Compound, System, Theory, Shortest distance from the molecule's O to the surface's Ti [Å], Height of the precursor's Mo above the undisturbed layer's top heavy atom [Å], Net Bader charge of the adsorbed molecule [e]
clean TiN(100), "Mo(CO)6 adsorbed on a full inhibitor layer of 1,2,4-triazole (bound by triazole → C2H2N3* + ½ H2; 5.6 per nm²), less one molecule per cell,, 1.78 nm² supercell", r2SCAN+rVV10, 2.77, 1.6, -0.02